Simulation summary

An O atom (bonded to 1 In and 2 Ga; 3.84 Å from the defect) at interstitial H (charge -1; as a hydroxyl; nearest metals Ga at 2.4 Å, Ga at 2.7 Å, In at 2.7 Å, Ga at 2.8 Å and In at 3.2 Å) in amorphous oxide of In and Ga in the atomic ratio 1:5 was studied in DFT (r2SCAN) (remark: such values missed their lab check; a learned potential made the glass; it may ionize in a larger cell; metals trap two of the electrons, and in HSE06 such forms are almost never as stable as charge +1), where its ¹⁷O quadrupole coupling constant (C_Q) equals 4.56 MHz and its EFG asymmetry parameter η equals 0.51.

Within PBEsol on HSE06 geometries, a Ge dangling bond (backed by two Ge and one O) (charge 0; spin moment 1 μB; 0.8 Å into the Ge from the interface; nearest its centre are Ge at 0.0 Å, O at 1.8 Å and Ge at 2.5 Å) in a stack of GeO₂-on-germanium system with (001) substrate orientation (remark: atoms' shifts narrowly missed their lab check; one small model of the interface) is found to have an initial-state Ge 2p BE with the defect minus that without it, for one atom 0.0 Å from the defect center of -0.02 eV, an initial-state O 1s BE with the defect minus that without it, for one atom 1.8 Å from the defect center of 0.11 eV, an initial-state Ge 2p core-level shift (CLS) in binding energy due to the defect for a single atom at 2.5 Å from its centre (lower in value of 2 inequivalent sites there) of -0.07 eV, a defect-induced ΔE_B(Ge 2p) (initial state, one atom 2.5 Å from the defect center, higher of 2 distinct values there) of 0.01 eV, an initial-state O 1s BE with the defect minus that without it, for one atom 3.1 Å from the defect center of 0.11 eV and an initial-state O 1s BE with the defect minus that without it, for one atom 3.2 Å from the defect center of 0.11 eV.

initially bare Si(111), with adatoms and rest atoms (2×2), after adsorbing 2.0 HCl per nm² (1.53 nm² cell) was studied in r²SCAN+rVV10 (remark: a rebuilt layer, which a real surface needn't reach; from a provisional projection), where its ICOHP_avg,before of retained Si–Si back bonds for surface Si that ends up bonded to 1 added Cl equals -4.07 eV and its avg. ICOHP (Si–Si back bonds, intact), after modification, surface Si bound to 1 added Cl equals -3.98 eV.

A tin dopant on a lanthanum site in hexagonal lanthanum sesquioxide [P3̄m1] (charge 0, spin 1/2, about C3v symmetry, nucleus: La with 7 O at 2.38 to 2.76 Å, 5.33 Å from the atom with the most spin, mean of 3 alike) was studied in DD-PBE0 on HSE06 geometries (remark: this charge is never the stable one; the isotropic part lacks core polarization), where its isotropic part of the ¹³⁹La hyperfine tensor equals 7.81 MHz and its b(¹³⁹La) (A∥ = a_iso + 2b) equals 0.17 MHz.

Within HSE06 ΔSCF on r²SCAN+rVV10 geometries, a surface F atom (bonded to Hf, and to Hf of the adsorbate; 0.4 Å above the adsorbate-free surface's top heavy atom) beside intact adsorbed Hf(NEtMe)4 on monoclinic HfO₂(1̄11) fluorinated to 18.3 F atoms/nm² (adsorption density 0.76 nm⁻²) (remark: its lab check passed, but had no case like this; the surface is metastable, as it has a lower form; a bond of the surface opens) is found to have a F 1s binding energy (referenced to the vacuum level of the adsorbate-free surface, calibrated to one measured line) of 692.02 eV.

Within transition-state theory on PBEsol, a single Pt adatom at an A step (with a square microfacet) of Zr(0001) (remark: the same calculation in r2SCAN+rVV10 missed its lab check on barriers) is found to have a rate constant k(25 °C) per path for terrace hops of 1.5e+06 s⁻¹, a rate constant k(100 °C) per path for terrace hops of 2.6e+07 s⁻¹, a rate constant k(250 °C) per path for terrace hops of 6.7e+08 s⁻¹ and a rate constant k(400 °C) per path for terrace hops of 4.1e+09 s⁻¹.

Within optB88-vdW//rev-vdW-DF2, adsorbed CH₃CH₂OH on a molybdenum (110) surface already covered with 1.7 ethylbenzene molecules per square nanometer (1.75 nm² cell, PhEt: ethylbenzene) (remark: the same calculation in rev-vdW-DF2 missed its lab check on clean surfaces; the search may have missed a lower arrangement of the layer) is found to have an adsorption energy ΔE_ads (exothermic negative) of -0.81 eV.

Within DLPNO-CCSD(T)/CBS//B3LYP-D4 plus ωB97M-V/SMD solvation, the aqueous cleavage of the Si-N bond of SiF3-NHSiH3 (a cluster model of silicon nitride) by water (no further explicit waters, etchant at 1 mol/L, associative path) (remark: this method missed its lab check; ωB97M-V's Si-N barriers are far below those from measured etch rates) is found to have a Gibbs energy of activation at 25 °C taken as the largest increase from the reactants or any preceding minimum of 116.0 kJ/mol and a log₁₀(k_TST/s⁻¹) per bond (pure H₂O, 25 °C) of -7.5.